{"formula": "β-silicon nitride", "case": "interstitial phosphorus atom (P(i))", "xc": "DD-RSH-CAM", "remark": "a lower state may be missing; this method missed its lab check", "(1-/3-) CTL above the VBM [eV]": 4.98, "(1-/3-) CTL below the CBM [eV]": 1.90}